Computed values

amorphous indium-tin-zinc oxide with a cation ratio of In:Sn:Zn = 4:1:1 / r²SCAN (remark: a learned potential made the glass; not checked against measurements) / share of Zn atoms with coordination number 4 57 % / share of Zn atoms with coordination number 5 38 % / share of Zn atoms with coordination number 6 5 %